DFT results

compound	system	theory	remark	sulfur–hydrogen bond length [Å]	sulfur–nickel bond length [Å]	accepted H-bond length (H···acceptor, O donor) [Å]	vertical offset Δz from the highest non-H atom of the pre-adsorption surface [Å]
(101) surface of α-cristobalite SiO₂ with a single-silanol density of 4.9 nm⁻²	S atom (in HNiS; bonded to H and Ni; accepting an H bond from O) of the adsorbed product of the step O-Ni(C5H5)* + H2S → O-Ni(SH)* + CpH (earlier: NiCp2 binds at O-H and loses Cp as CpH), adsorbed at a surface density of 0.61 × 10¹⁴ per cm²	r2SCAN+rVV10	the product may have lower forms	1.34	2.13	2.32	2.2